Relaxed structures from a DFT study of the Zn vacancy at the perfect basal screw dislocation in ZnO (P63mc)

They can include metastable forms and reference structures, such as a clean host or a free molecule. Learned potentials proposed many of the starting structures, and made any amorphous part.

The defect in the perfect supercell (O288Zn287, net moment 2 μB), relaxed in r2SCAN:
575
Lattice="16.8108 -15.6338 0 16.8108 15.6338 0 0 0 12.941" pbc="T T T"
O 18.68 -13.45 0.001
Zn 14.948 -13.038 0
O 14.936 -11.058 0
O 20.579 -11.05 0
Zn 18.681 -10.513 0.001
Zn 13.072 -10.432 0
O 13.068 -8.453 0
O 18.68 -8.498 0.001
O 24.289 -8.452 0
Zn 20.538 -7.853 0
Zn 9.333 -7.824 -0.001
Zn 14.941 -7.834 0
O 14.938 -5.853 0
O 20.546 -5.866 0
O 9.329 -5.845 0
O 26.157 -5.847 0
Zn 7.462 -5.215 0
Zn 13.072 -5.225 0
Zn 18.679 -5.237 0
Zn 24.287 -5.223 0
O 18.679 -3.256 0
O 7.455 -3.236 0
O 13.07 -3.246 0
O 24.287 -3.244 0
O 29.891 -3.242 0
Zn 3.699 -2.585 0
Zn 9.325 -2.615 0
Zn 14.941 -2.626 0
Zn 20.546 -2.626 0
Zn 26.154 -2.617 0
O 9.328 -0.636 0
O 14.94 -0.646 0
O 20.546 -0.647 0
O 26.149 -0.638 0
O 31.741 -0.634 0
Zn 7.455 -0.013 -0.001
Zn 13.073 -0.016 0
Zn 18.678 -0.021 0
Zn 24.28 -0.015 0
Zn 29.882 -0.004 0
O 7.473 1.967 -0.001
O 13.074 1.962 -0.001
O 18.678 1.958 -0.001
O 24.281 1.964 -0.001
O 29.883 1.974 0
Zn 3.722 2.567 0
Zn 9.338 2.596 0
Zn 14.943 2.587 -0.001
Zn 20.546 2.585 -0.001
Zn 26.148 2.596 -0.001
O 9.345 4.574 0
O 14.943 4.565 0
O 20.547 4.563 0
O 26.146 4.574 0
Zn 7.475 5.203 0
Zn 13.077 5.197 0
Zn 18.678 5.187 -0.001
Zn 24.278 5.199 -0.001
O 13.076 7.175 0
O 18.678 7.164 0
O 24.277 7.177 -0.001
Zn 9.345 7.808 0
Zn 14.946 7.798 0
Zn 20.546 7.791 0
O 14.946 9.773 0
O 20.545 9.766 -0.001
Zn 13.083 10.413 0
Zn 18.677 10.384 -0.001
Zn 14.952 13.02 0
O 15.864 -13.663 1.622
Zn 17.754 -13.077 1.607
O 12.135 -11.056 1.618
O 17.731 -11.058 1.642
Zn 15.876 -10.439 1.62
Zn 21.487 -10.434 1.618
O 10.267 -8.451 1.617
O 15.871 -8.456 1.619
O 21.488 -8.451 1.622
Zn 17.749 -7.854 1.609
Zn 12.136 -7.827 1.617
Zn 23.352 -7.827 1.617
O 6.532 -5.85 1.616
O 17.744 -5.867 1.616
O 12.134 -5.848 1.617
O 23.353 -5.848 1.618
Zn 10.267 -5.221 1.617
Zn 15.879 -5.234 1.617
Zn 21.481 -5.233 1.614
Zn 27.091 -5.22 1.618
O 4.654 -3.254 1.614
O 15.875 -3.253 1.618
O 21.482 -3.252 1.617
O 10.264 -3.241 1.616
O 27.09 -3.242 1.618
Zn 6.512 -2.606 1.615
Zn 12.134 -2.619 1.617
Zn 17.744 -2.627 1.617
Zn 23.349 -2.622 1.618
Zn 28.959 -2.614 1.617
O 6.54 -0.629 1.631
O 12.135 -0.64 1.617
O 17.743 -0.648 1.617
O 23.348 -0.643 1.618
O 28.947 -0.635 1.617
Zn 4.649 -0.001 1.61
Zn 10.268 -0.011 1.616
Zn 15.876 -0.02 1.617
Zn 21.48 -0.019 1.618
Zn 27.081 -0.009 1.617
Zn 32.702 -0.007 1.604
O 4.681 1.974 1.626
O 10.274 1.967 1.617
O 15.876 1.959 1.617
O 21.48 1.96 1.617
O 27.082 1.97 1.617
Zn 6.541 2.6 1.617
Zn 12.142 2.593 1.617
Zn 17.744 2.585 1.618
Zn 23.347 2.59 1.617
Zn 28.95 2.6 1.617
O 6.55 4.578 1.621
O 12.144 4.571 1.618
O 17.745 4.563 1.618
O 23.348 4.568 1.617
Zn 10.277 5.202 1.617
Zn 15.877 5.191 1.618
Zn 21.479 5.192 1.618
Zn 27.079 5.203 1.617
O 10.279 7.181 1.618
O 15.876 7.168 1.619
O 21.479 7.169 1.619
Zn 12.147 7.808 1.618
Zn 17.745 7.79 1.619
Zn 23.344 7.805 1.617
O 12.148 9.786 1.618
O 17.745 9.765 1.619
Zn 15.882 10.405 1.616
Zn 21.472 10.408 1.615
O 15.883 12.375 1.611
Zn 17.76 13.044 1.594
O 0.843 -0.699 1.778
Zn 14.941 -13.038 3.236
O 14.934 -11.059 3.24
O 20.552 -11.054 3.239
Zn 13.07 -10.431 3.236
Zn 18.679 -10.436 3.235
O 13.069 -8.452 3.235
O 18.681 -8.454 3.239
O 24.29 -8.449 3.236
Zn 9.333 -7.825 3.235
Zn 14.94 -7.831 3.235
Zn 20.548 -7.83 3.236
O 14.938 -5.851 3.236
O 9.331 -5.846 3.235
O 20.548 -5.85 3.236
O 26.157 -5.846 3.236
Zn 7.463 -5.218 3.232
Zn 13.071 -5.225 3.234
Zn 18.677 -5.234 3.232
Zn 24.287 -5.222 3.235
O 18.678 -3.253 3.235
O 7.46 -3.239 3.229
O 13.069 -3.245 3.234
O 24.288 -3.243 3.236
O 29.898 -3.239 3.233
Zn 3.731 -2.611 3.231
Zn 9.329 -2.616 3.233
Zn 14.94 -2.624 3.234
Zn 20.546 -2.626 3.234
Zn 26.155 -2.616 3.236
O 3.743 -0.631 3.245
O 9.338 -0.637 3.236
O 14.94 -0.645 3.234
O 20.546 -0.646 3.235
O 26.151 -0.637 3.236
O 31.738 -0.63 3.237
Zn 1.874 -0.004 3.212
Zn 7.473 -0.002 3.24
Zn 13.073 -0.015 3.234
Zn 18.678 -0.021 3.235
Zn 24.282 -0.014 3.235
Zn 29.879 -0.004 3.234
O 7.477 1.974 3.238
O 13.075 1.963 3.235
O 18.678 1.958 3.235
O 24.282 1.965 3.235
O 29.879 1.973 3.236
Zn 3.734 2.601 3.231
Zn 9.344 2.599 3.235
Zn 14.943 2.589 3.235
Zn 20.546 2.586 3.235
Zn 26.149 2.596 3.235
O 9.347 4.577 3.237
O 14.944 4.567 3.236
O 20.546 4.565 3.236
O 26.146 4.574 3.235
Zn 7.479 5.206 3.237
Zn 13.078 5.2 3.235
Zn 18.678 5.191 3.236
Zn 24.278 5.2 3.235
O 13.079 7.178 3.235
O 18.679 7.168 3.238
O 24.278 7.178 3.235
Zn 9.346 7.809 3.235
Zn 14.947 7.804 3.236
Zn 20.545 7.799 3.235
O 14.949 9.782 3.237
O 20.546 9.775 3.235
Zn 13.084 10.416 3.234
Zn 18.678 10.406 3.231
O 18.682 12.377 3.229
Zn 14.959 13.027 3.22
O 18.682 -13.661 3.25
Zn 32.697 -0.015 4.843
O 15.885 12.399 4.848
Zn 17.757 13.027 4.839
O 15.876 -13.668 4.853
Zn 17.742 -13.033 4.853
O 12.135 -11.057 4.854
O 17.743 -11.056 4.859
Zn 15.876 -10.433 4.853
Zn 21.485 -10.428 4.853
O 10.268 -8.452 4.852
O 15.874 -8.454 4.854
O 21.486 -8.449 4.855
Zn 12.137 -7.827 4.853
Zn 17.743 -7.83 4.852
Zn 23.353 -7.825 4.853
O 6.533 -5.847 4.852
O 12.135 -5.847 4.853
O 17.742 -5.85 4.853
O 23.353 -5.846 4.853
Zn 10.267 -5.221 4.852
Zn 15.874 -5.227 4.853
Zn 21.483 -5.225 4.852
Zn 27.092 -5.219 4.853
O 4.665 -3.241 4.851
O 10.266 -3.242 4.851
O 15.873 -3.247 4.853
O 21.483 -3.245 4.853
O 27.094 -3.24 4.853
Zn 6.532 -2.613 4.852
Zn 12.136 -2.619 4.852
Zn 17.744 -2.626 4.852
Zn 23.351 -2.62 4.853
Zn 28.963 -2.614 4.851
O 0.947 -0.629 4.864
O 6.541 -0.634 4.856
O 12.139 -0.64 4.852
O 17.743 -0.646 4.852
O 23.349 -0.641 4.853
O 28.954 -0.635 4.856
Zn 4.675 0 4.853
Zn 10.274 -0.009 4.852
Zn 15.875 -0.019 4.852
Zn 21.48 -0.018 4.852
Zn 27.085 -0.01 4.854
O 4.673 1.977 4.854
O 10.276 1.968 4.853
O 15.876 1.96 4.852
O 21.48 1.961 4.853
O 27.082 1.969 4.853
Zn 6.54 2.603 4.852
Zn 12.144 2.595 4.853
Zn 17.744 2.587 4.853
Zn 23.347 2.592 4.852
Zn 28.95 2.599 4.855
O 6.544 4.58 4.854
O 12.146 4.573 4.854
O 17.744 4.565 4.854
O 23.346 4.57 4.853
Zn 10.28 5.205 4.854
Zn 15.878 5.197 4.853
Zn 21.478 5.196 4.853
Zn 27.079 5.203 4.853
O 10.281 7.183 4.853
O 15.879 7.175 4.854
O 21.479 7.174 4.854
Zn 12.148 7.81 4.853
Zn 17.746 7.805 4.853
Zn 23.344 7.808 4.852
O 12.149 9.789 4.853
O 17.747 9.782 4.853
Zn 15.882 10.42 4.85
Zn 21.475 10.414 4.85
O 18.682 -13.657 6.47
Zn 14.944 -13.04 6.47
O 14.939 -11.061 6.471
O 20.55 -11.052 6.471
Zn 13.074 -10.432 6.47
Zn 18.681 -10.429 6.471
O 13.07 -8.453 6.47
O 18.679 -8.45 6.471
O 24.29 -8.449 6.471
Zn 9.334 -7.825 6.47
Zn 14.94 -7.829 6.471
Zn 20.547 -7.827 6.471
O 9.334 -5.846 6.47
O 14.938 -5.849 6.471
O 20.548 -5.847 6.471
O 26.157 -5.844 6.471
Zn 7.465 -5.22 6.47
Zn 13.07 -5.224 6.47
Zn 18.678 -5.227 6.471
Zn 24.288 -5.221 6.471
O 7.466 -3.241 6.47
O 13.069 -3.244 6.471
O 18.678 -3.247 6.471
O 24.289 -3.242 6.471
O 29.897 -3.238 6.471
Zn 3.735 -2.611 6.47
Zn 9.335 -2.615 6.47
Zn 14.939 -2.622 6.471
Zn 20.547 -2.623 6.471
Zn 26.157 -2.616 6.471
O 3.744 -0.633 6.47
O 9.341 -0.636 6.47
O 14.94 -0.643 6.47
O 20.546 -0.644 6.47
O 26.152 -0.638 6.47
O 31.765 -0.632 6.47
Zn 1.881 0.003 6.47
Zn 7.475 -0.004 6.47
Zn 13.074 -0.014 6.47
Zn 18.677 -0.02 6.47
Zn 24.283 -0.013 6.47
Zn 29.894 -0.009 6.47
O 7.475 1.973 6.47
O 13.076 1.964 6.47
O 18.678 1.959 6.47
O 24.281 1.965 6.47
O 29.885 1.969 6.47
Zn 3.738 2.605 6.47
Zn 9.342 2.599 6.47
Zn 14.944 2.59 6.47
Zn 20.545 2.588 6.47
Zn 26.147 2.596 6.47
O 9.345 4.577 6.47
O 14.945 4.568 6.47
O 20.545 4.566 6.47
O 26.146 4.574 6.47
Zn 7.478 5.207 6.471
Zn 13.08 5.203 6.47
Zn 18.678 5.196 6.47
Zn 24.278 5.201 6.47
O 13.081 7.181 6.47
O 18.679 7.174 6.47
O 24.278 7.18 6.47
Zn 9.346 7.811 6.471
Zn 14.949 7.811 6.47
Zn 20.545 7.807 6.47
O 14.951 9.79 6.47
O 20.544 9.785 6.47
Zn 13.083 10.417 6.471
Zn 18.677 10.417 6.47
O 18.676 12.396 6.47
Zn 14.957 13.021 6.47
O 15.876 -13.668 8.087
Zn 17.742 -13.034 8.088
O 12.135 -11.057 8.086
O 17.743 -11.056 8.083
Zn 15.876 -10.434 8.089
Zn 21.485 -10.428 8.089
O 10.268 -8.452 8.088
O 15.873 -8.454 8.087
O 21.486 -8.449 8.087
Zn 12.137 -7.827 8.088
Zn 17.743 -7.83 8.09
Zn 23.352 -7.825 8.088
O 17.742 -5.85 8.088
O 6.533 -5.848 8.088
O 12.135 -5.847 8.088
O 23.353 -5.846 8.088
Zn 10.267 -5.221 8.089
Zn 15.874 -5.227 8.089
Zn 21.483 -5.225 8.089
Zn 27.091 -5.219 8.089
O 4.666 -3.241 8.089
O 10.266 -3.242 8.09
O 15.873 -3.247 8.088
O 21.483 -3.245 8.088
O 27.094 -3.24 8.089
Zn 6.532 -2.613 8.088
Zn 12.136 -2.619 8.089
Zn 17.744 -2.626 8.09
Zn 23.351 -2.62 8.088
Zn 28.963 -2.614 8.09
O 0.947 -0.629 8.075
O 6.542 -0.634 8.084
O 12.139 -0.64 8.088
O 17.743 -0.646 8.088
O 23.349 -0.641 8.088
O 28.954 -0.635 8.085
Zn 4.675 0 8.086
Zn 10.274 -0.009 8.088
Zn 15.875 -0.019 8.089
Zn 21.48 -0.018 8.088
Zn 27.085 -0.01 8.087
Zn 32.697 -0.015 8.098
O 4.673 1.977 8.087
O 10.276 1.968 8.087
O 15.876 1.96 8.088
O 21.48 1.961 8.087
O 27.082 1.969 8.087
Zn 6.539 2.603 8.088
Zn 12.144 2.595 8.087
Zn 17.744 2.587 8.087
Zn 23.347 2.592 8.088
Zn 28.95 2.599 8.086
O 6.544 4.58 8.087
O 12.146 4.573 8.087
O 17.744 4.565 8.086
O 23.346 4.57 8.087
Zn 10.28 5.205 8.087
Zn 15.878 5.197 8.087
Zn 21.478 5.196 8.087
Zn 27.079 5.203 8.087
O 10.28 7.183 8.088
O 15.879 7.175 8.087
O 21.479 7.174 8.086
Zn 12.148 7.81 8.088
Zn 17.746 7.804 8.087
Zn 23.344 7.807 8.088
O 12.149 9.789 8.088
O 17.747 9.782 8.086
Zn 15.882 10.42 8.09
Zn 21.475 10.414 8.09
O 15.885 12.399 8.093
Zn 17.757 13.026 8.1
O 18.682 -13.662 9.691
Zn 14.942 -13.038 9.704
O 14.934 -11.059 9.701
O 20.551 -11.054 9.702
Zn 13.07 -10.431 9.705
Zn 18.679 -10.437 9.707
O 13.069 -8.452 9.705
O 18.681 -8.454 9.703
O 24.29 -8.449 9.705
Zn 9.334 -7.825 9.705
Zn 14.941 -7.831 9.707
Zn 20.547 -7.831 9.706
O 14.938 -5.851 9.706
O 20.548 -5.85 9.706
O 9.331 -5.846 9.706
O 26.157 -5.846 9.705
Zn 7.463 -5.218 9.708
Zn 13.071 -5.224 9.707
Zn 18.677 -5.234 9.71
Zn 24.287 -5.222 9.706
O 18.678 -3.253 9.707
O 7.46 -3.239 9.711
O 13.069 -3.245 9.707
O 24.288 -3.243 9.706
O 29.898 -3.239 9.708
Zn 3.731 -2.611 9.709
Zn 9.329 -2.616 9.707
Zn 14.94 -2.624 9.708
Zn 20.546 -2.626 9.707
Zn 26.155 -2.616 9.706
O 3.743 -0.632 9.694
O 9.338 -0.637 9.704
O 14.94 -0.645 9.707
O 20.546 -0.646 9.706
O 26.151 -0.637 9.704
O 31.739 -0.63 9.704
Zn 1.875 -0.005 9.727
Zn 7.473 -0.002 9.699
Zn 13.073 -0.015 9.707
Zn 18.678 -0.02 9.706
Zn 24.282 -0.014 9.705
Zn 29.879 -0.004 9.707
O 7.477 1.974 9.702
O 13.074 1.963 9.705
O 18.678 1.958 9.705
O 24.282 1.965 9.705
O 29.879 1.973 9.704
Zn 3.734 2.601 9.709
Zn 9.344 2.6 9.705
Zn 14.943 2.589 9.705
Zn 20.546 2.587 9.705
Zn 26.149 2.596 9.705
O 9.347 4.577 9.704
O 14.944 4.567 9.704
O 20.546 4.565 9.704
O 26.146 4.574 9.705
Zn 7.479 5.206 9.704
Zn 13.078 5.2 9.706
Zn 18.678 5.191 9.704
Zn 24.278 5.2 9.705
O 13.079 7.178 9.706
O 18.679 7.168 9.702
O 24.278 7.179 9.705
Zn 9.346 7.809 9.706
Zn 14.947 7.804 9.705
Zn 20.545 7.799 9.705
O 14.948 9.781 9.704
O 20.546 9.775 9.705
Zn 13.084 10.416 9.707
Zn 18.678 10.405 9.708
O 18.683 12.376 9.71
Zn 14.959 13.027 9.72
O 0.842 -0.702 11.159
O 15.864 -13.664 11.318
Zn 17.754 -13.08 11.336
O 12.135 -11.056 11.323
O 17.731 -11.06 11.301
Zn 15.876 -10.44 11.322
Zn 21.487 -10.434 11.323
O 10.267 -8.451 11.323
O 15.871 -8.457 11.323
O 21.487 -8.451 11.32
Zn 17.749 -7.854 11.333
Zn 12.136 -7.827 11.323
Zn 23.352 -7.827 11.324
O 6.532 -5.851 11.324
O 17.744 -5.867 11.326
O 12.134 -5.848 11.324
O 23.353 -5.848 11.324
Zn 10.267 -5.221 11.324
Zn 15.879 -5.234 11.324
Zn 21.481 -5.233 11.327
Zn 27.091 -5.22 11.324
O 4.655 -3.255 11.325
O 15.875 -3.253 11.324
O 21.482 -3.252 11.325
O 10.264 -3.241 11.325
O 27.09 -3.242 11.323
Zn 6.512 -2.607 11.325
Zn 12.134 -2.619 11.324
Zn 17.744 -2.627 11.325
Zn 23.349 -2.622 11.323
Zn 28.959 -2.614 11.324
O 6.541 -0.629 11.308
O 12.135 -0.64 11.324
O 17.743 -0.647 11.324
O 23.348 -0.643 11.322
O 28.947 -0.635 11.323
Zn 4.65 -0.001 11.328
Zn 10.268 -0.011 11.325
Zn 15.876 -0.02 11.324
Zn 21.48 -0.019 11.323
Zn 27.081 -0.009 11.324
Zn 32.703 -0.008 11.338
O 4.681 1.975 11.315
O 10.274 1.967 11.323
O 15.876 1.959 11.323
O 21.48 1.96 11.322
O 27.082 1.97 11.323
Zn 6.54 2.6 11.323
Zn 12.142 2.593 11.323
Zn 17.744 2.585 11.322
Zn 23.347 2.59 11.322
Zn 28.95 2.599 11.323
O 6.55 4.578 11.32
O 12.144 4.571 11.322
O 17.745 4.563 11.322
O 23.348 4.568 11.322
Zn 10.277 5.202 11.324
Zn 15.877 5.191 11.322
Zn 21.479 5.192 11.322
Zn 27.079 5.203 11.323
O 10.279 7.181 11.323
O 15.876 7.168 11.322
O 21.479 7.169 11.321
Zn 12.147 7.808 11.323
Zn 17.745 7.789 11.322
Zn 23.344 7.805 11.323
O 12.148 9.786 11.323
O 17.745 9.765 11.321
Zn 15.882 10.405 11.325
Zn 21.472 10.408 11.325
O 15.882 12.374 11.33
Zn 17.758 13.042 11.344
O 3.911 -0.693 12.939
O 18.675 12.356 12.939
